Formula, Space group, Functional, Electronic density of states near the Fermi level (within about 0.4 eV) [states/eV per atom]
Ta3WB4, P-1, DFT (LDA), 0.284